Computed values

r2SCAN+rVV10 predicts that GdBi₃O₄Cl₄ in Pmm2, no. 25 has a DOS effective mass md* of the conduction band of 0.35 m_e, an effective density of states at the conduction band edge at 300 K of 5.2e+18 per cm³, a separation between the lowest conduction band and the next one of the same spin of 0.87 eV, an effective hole mass of 1.6 m_e, a mh* (DOS) of 4.4 m_e and a VB effective density of states at 300 K of 2.3e+20 per cm³.

r2SCAN+rVV10 predicts that C₁₂H₁₁N₃OS in P-1, no. 2 has a DOS effective mass md* of the conduction band of 4.4 m_e, an effective density of states at the conduction band edge at 300 K of 2.3e+20 per cm³, a splitting between the lowest and second-lowest conduction bands of 0.01 eV, an effective hole mass of 23 m_e, a mh* (DOS) of 11 m_e and a VB effective density of states at 300 K of 8.7e+20 per cm³.

r2SCAN+rVV10 predicts that BiCu₂GaSe₄ in I-42m, no. 121 has a DOS effective mass md* of the conduction band of 0.65 m_e, an effective density of states at the conduction band edge at 300 K of 1.3e+19 per cm³, a splitting between the lowest and second-lowest conduction bands of 0.79 eV, an effective hole mass of 0.91 m_e, a mh* (DOS) of 2.8 m_e and a VB effective density of states at 300 K of 1.2e+20 per cm³.

r2SCAN+rVV10 predicts that ordered Ga₀.₅Al₀.₅Sb in R3m, no. 160 has a DOS effective mass md* of the conduction band of 0.071 m_e, an effective density of states at the conduction band edge at 300 K of 4.7e+17 per cm³, a splitting between the lowest and second-lowest conduction bands of 1.10 eV, an effective hole mass of 0.32 m_e, a mh* (DOS) of 1.1 m_e and a VB effective density of states at 300 K of 2.9e+19 per cm³.

r2SCAN+rVV10 gives RbLa₂CuSe₄ in Cmcm, no. 63 a DOS effective mass md* of the conduction band of 0.93 m_e, an effective density of states at the conduction band edge at 300 K of 2.2e+19 per cm³, a splitting between the lowest and second-lowest conduction bands of 0.00 eV, an effective hole mass of 1.7 m_e, a mh* (DOS) of 2.2 m_e and a VB effective density of states at 300 K of 8e+19 per cm³.

r2SCAN+U predicts that CoNb₂O₆ in P4₂/mnm, no. 136 has a DOS effective mass md* of the conduction band of 4.6 m_e, an effective density of states at the conduction band edge at 300 K of 2.5e+20 per cm³, a separation between the lowest conduction band and the next one of the same spin of 0.01 eV, an effective hole mass of 5.1 m_e, a mh* (DOS) of 6.5 m_e and a VB effective density of states at 300 K of 4.1e+20 per cm³.

r2SCAN gives CsNaTiO₃ in Cmcm, no. 63 a DOS effective mass md* of the conduction band of 2.2 m_e, an effective density of states at the conduction band edge at 300 K of 8.4e+19 per cm³, a splitting between the lowest and second-lowest conduction bands of 0.65 eV, an effective hole mass of 2.2 m_e, a mh* (DOS) of 6.3 m_e and a VB effective density of states at 300 K of 4e+20 per cm³.

r2SCAN gives YRuF₆ in C2/m, no. 12 a DOS effective mass md* of the conduction band of 10 m_e, an effective density of states at the conduction band edge at 300 K of 8.4e+20 per cm³, a separation between the lowest conduction band and the next one of the same spin of 0.04 eV, a mh* (DOS) of 26 m_e, a VB effective density of states at 300 K of 3.3e+21 per cm³ and a separation of the two highest valence bands in the VBM spin channel of 0.00 eV.